DFT results

Calculations on Coᵢ migration in α-Al₂O₃ (path: the lowest for long-range travel along one line, charge +3) with HSE06 (remark: a change of spin could lower the barrier; the supercell may bias an open shell's anisotropy; not checked against measurements) yield a slope of the migration barrier with tensile biaxial strain in the (001) plane of -138 meV/%, a slope of the migration barrier with tensile strain under uniaxial stress along [100] (minimum over orientations) of -67 meV/% and a slope of the migration barrier with tensile strain under uniaxial stress along [100] (maximum over orientations) of -37 meV/%.